First-principles data

| Formula | Space group | Case | Method | Result |
|---|---|---|---|---|
| Ag3 Au3 Li2 | P-6m2 | 1/1 superlattice | DFT (PBEsol) | theoretical density 12.14 g/cm^3; ⟨dNN⟩ 2.778 Å; unit-cell parameter a 5.590 Å; c lattice constant 4.692 Å; mean separation ⟨d⟩ between silver and its 12 closest neighbors 2.823 Å; mean separation ⟨d⟩ between gold and its 12 closest neighbors 2.823 Å |
| Bi1 Na6 P1 | P-6m2 | 3/3 superlattice | DFT (PBEsol) | theoretical density 2.926 g/cm^3; ⟨dNN⟩ 2.979 Å; unit-cell parameter a 5.187 Å; c lattice constant 27.61 Å; mean separation ⟨d⟩ between bismuth and its 11 closest neighbors 3.264 Å; mean separation ⟨d⟩ between phosphorus and its 11 closest neighbors 3.161 Å |